Simulation summary

Q: What does r²SCAN give for an O atom (bonded to 1 In and 3 Zn; 2.73 Å from the defect) at interstitial H (charge -1; as H on metal; nearest metals Zn at 1.6 Å, In at 2.1 Å, Zn at 2.6 Å, Zn at 3.2 Å and Zn at 3.2 Å) in a-InZnO (In:Zn = 1:5) (remark: not checked against measurements; a learned potential made the glass; usually not the lowest form at this charge; without the cell's charged background, about 0.2 eV higher per unit of positive charge; with the core hole its sign may differ)?
A: The initial-state O 1s binding-energy shift (relative to its element's mean in the defect-free film) is 0.23 eV and the initial-state O 1s binding-energy shift (relative to the same atom without the defect) is -0.21 eV.

Task: estimate the LC-ωPBE-D3(BJ)/SMD//B3LYP-D4 result for the breaking of the Ga-P bond in a cluster model of GaP, Ga(OH)$_2$(H$_2$O)-PH$_2$, on reaction with HF in the aqueous phase (1 M etchant, 4 more waters treated explicitly, bond from the metal to the incoming group forms first) (remark: this method missed its lab check; the change with temperature is unreliable; the metal has fewer neighbors than in many solids, so may react far more easily than its film; the metal may hold too few waters; ωB97M-V's barriers on metals are below measured ones).
Answer: log10 of the Eyring rate per bond in s⁻¹ (80 °C, 1 mol/L of etchant) 4.4

Task: estimate the r2SCAN+rVV10 result for O-deficient t-Hf$_{0.5}$Zr$_{0.5}$O$_2$ (P42/nmc) with 1.56% of O sites vacant and uncompensated (lattice-matched to the polar phase's (001) plane under 0% biaxial strain, own minimum-energy orientation, cation disorder from a single Hf$_{16}$Zr$_{16}$O$_{63}$ SQS).
Answer: density 8.257 g/cm³ and effective polar phonon frequency 166 cm-1

Q: What does scalar-relativistic r2SCAN give for an isolated system of one neutral potassium atom and one neutral tin atom (lowest state identified, negative values mean the tin end is negative)?
A: The dipole moment (1.2 Å apart) is -6.40 D, the dipole moment (1.3 Å apart) is -6.72 D, the dipole moment (1.4 Å apart) is -6.85 D, the dipole moment (1.5 Å apart) is -6.88 D, the dipole moment (1.6 Å apart) is -6.86 D and the dipole moment (1.8 Å apart) is -6.80 D.

Task: estimate the scalar-relativistic ωB97M-V result for an isolated system of one neutral copper atom and one neutral niobium atom (lowest electronic state found, relative to the separated-atom limit) (remark: not checked against measurements).
Answer: interaction energy (2.2 Å apart) -1.352 eV

Q: What does RPBE//rev-vdW-DF2 give for the surface reaction RuO$_3$(OH)_ads → RuO$_4$_ads + H_ads on single-crystal Ru(0001)?
A: The activation barrier from the adsorbed reactant is 0.97 eV.

Task: estimate the HSE06 ΔSCF on r2SCAN+rVV10 geometries result for an O atom (in C2H3O2; bonded to C; accepting 2 H bonds from O) of reacted acetic acid (split into C2H3O2 (on Hf) and H (on O)) on (001)-oriented monoclinic HfO$_2$ after surface hydroxylation (7.6 × 10¹⁴ OH/cm² in bridging sites) (0.95 nm⁻² coverage) (remark: not checked against measurements; other products may be lower).
Answer: core-level O 1s binding-energy shift (relative to O bonded to C in gaseous AcOH) -1.51 eV

Q: What does a collision-limit estimate on r2SCAN-D4//PBE0-D3(BJ) give for the gas-phase reaction Rh(CO)3(NO) → Rh(CO)2(NO) + CO (remark: not checked against measurements)?
A: The log10 of an upper bound on the high-pressure rate constant in s⁻¹ (200 °C) is 5.9, the log10 of an upper bound on the high-pressure rate constant in s⁻¹ (300 °C) is 8.1 and the log10 of an upper bound on the high-pressure rate constant in s⁻¹ (400 °C) is 9.6.